r2SCAN+rVV10 run on OH-terminated amorphous SiO₂ (4.1 OH nm⁻²), hexanethiol adsorbed, 1.45 nm² cell (remark: one patch of a glass that a learned potential made; the slab has a lower form) finished: shortest distance from the molecule's S to the surface's H = 2.21 Å, net Bader charge of the adsorbed molecule = 0.10 e